DFT results

| Crystal | Symmetry | Functional | Density of states within about 0.2 eV of the Fermi level [states/eV per atom] | Shear modulus (Hill average) [GPa] | Young's modulus (Hill average) [GPa] | Elastic constant C11 [GPa] | Elastic constant C12 [GPa] | Elastic constant C44 [GPa] |
|---|---|---|---|---|---|---|---|---|
| LaAu4Pd | F-43m | HSE06 | 0.490 | 38.19 | 103.6 | 169.8 | 95.19 | 38.77 |